Simulation summary

K2CoO2 (P21/c) by r2SCAN+U -> bulk over shear modulus 2.56, longitudinal sound speed 4.26 km/s, transverse sound speed 2.16 km/s, mean sound speed 2.42 km/s, Debye temperature 270 K, minimum lattice thermal conductivity 0.67 W/(m K)
double perovskite CdSr₂TeO₆ by r²SCAN -> bulk over shear modulus 2.43, longitudinal sound speed 5.68 km/s, transverse sound speed 2.93 km/s, mean sound speed 3.28 km/s, Debye temperature 407 K, minimum lattice thermal conductivity 1.1 W/(m K)
pseudo-orthorhombic CAS2 by r²SCAN -> bulk over shear modulus 1.73, longitudinal sound speed 7.12 km/s, transverse sound speed 4.07 km/s, mean sound speed 4.52 km/s, Debye temperature 570 K, minimum lattice thermal conductivity 1.5 W/(m K) [experiment: CaAl2Si2O8 (Ca-feldspar, P-1): transverse speed of sound = 3.75 km/s; CaAl2Si2O8 (P-1): Debye temperature = 546 K (298 K, from elastic constants); CaAl2Si2O8 (anorthite, P-1): longitudinal speed of sound = 7.28 km/s (polycrystal, 298 K, hot-isostatic-pressed, ambient pressure, ultrasonic interferometry)]
Ag₃Rb₄Cl₁₀ (I4/mmm) by r2SCAN+rVV10 (remark: metallic, and in good metals electrons carry most of the heat) -> bulk over shear modulus 2.84, longitudinal sound speed 3.65 km/s, transverse sound speed 1.79 km/s, mean sound speed 2.01 km/s, Debye temperature 199 K, minimum lattice thermal conductivity 0.45 W/(m K)
KAlP4O12 (C2/m) by r²SCAN -> bulk over shear modulus 1.82, longitudinal sound speed 5.97 km/s, transverse sound speed 3.36 km/s, mean sound speed 3.74 km/s, Debye temperature 460 K, minimum lattice thermal conductivity 1.2 W/(m K)
Rh₅MnNb₄ (P4/mmm) by r²SCAN (remark: metallic, and in good metals electrons carry most of the heat) -> bulk over shear modulus 2.72, longitudinal sound speed 5.64 km/s, transverse sound speed 2.80 km/s, mean sound speed 3.14 km/s, Debye temperature 377 K, minimum lattice thermal conductivity 1.0 W/(m K)
GaCoO₃ (R-3) by r2SCAN+U -> bulk over shear modulus 2.04, longitudinal sound speed 8.01 km/s, transverse sound speed 4.36 km/s, mean sound speed 4.86 km/s, Debye temperature 694 K, minimum lattice thermal conductivity 2.1 W/(m K)
Sn₅AuAs₄ (I4/mmm) by r²SCAN (remark: metallic, and in good metals electrons carry most of the heat) -> bulk over shear modulus 2.16, longitudinal sound speed 3.87 km/s, transverse sound speed 2.07 km/s, mean sound speed 2.31 km/s, Debye temperature 240 K, minimum lattice thermal conductivity 0.54 W/(m K)